First-principles data

Compound; Symmetry; Case; Method; Result
NbW3S4Te4; Pm; -; hybrid DFT (HSE06); DOS within ~0.4 eV of E_F 0.296 states/eV per atom
IrNiCuAg4; Cm; -; hybrid DFT (HSE06); "DOS within ~0.4 eV of E_F 0.419 states/eV per atom; ΔH_mix relative to IrNiCu5 (Cm) and IrNiAg5 (Cm) 38.62 meV per atom"
LaY4GaSe4; Cm; -; DFT-PBEsol; "DOS within ~0.4 eV of E_F 0.381 states/eV per atom; ΔH_mix relative to La5GaSe4 (I4/m) and Y5GaSe4 (I4/m) 13.66 meV per atom"
Ce2Fe12P7; P-6; -; DFT-PBEsol; DOS within ~0.4 eV of E_F 0.938 states/eV per atom
LaFeSn3; I4mm; nickel-for-iron substitution, 1 in 5; OFR2; DOS within ~0.4 eV of E_F 0.559 states/eV per atom
PtAs; P-3m1; -; r²SCAN+SOC; DOS within ~0.4 eV of E_F 0.387 states/eV per atom
cubic Laves phase YCo2; Fd-3m; strontium-for-yttrium substitution, 25% Sr; DFT-PBEsol; "DOS within ~0.4 eV of E_F 1.202 states/eV per atom; spin polarization P close to the Fermi level -59.68 %; total magnetic moment per cell 8.222 μ_B; largest on-site spin moment 1.270 μ_B"
TiIr2In; P4/mmm; neutral titanium vacancy, 32-atom cell; DFT-PBEsol; DOS within ~0.4 eV of E_F 0.385 states/eV per atom
Sn2Ge3C; Cm; -; r²SCAN+SOC; DOS within ~0.4 eV of E_F 0.057 states/eV per atom
La2Ir4InGa3; P-4m2; thallium-for-indium substitution, 1 in 4; DFT (r2SCAN); DOS within ~0.4 eV of E_F 0.448 states/eV per atom
Nb6FeSn2; P31m; Ge substituting for Sn, 1 in 6; hybrid DFT (HSE06); DOS within ~0.4 eV of E_F 0.479 states/eV per atom
L12 Pt3Sn; -; -; AM05; DOS within ~0.4 eV of E_F 0.343 states/eV per atom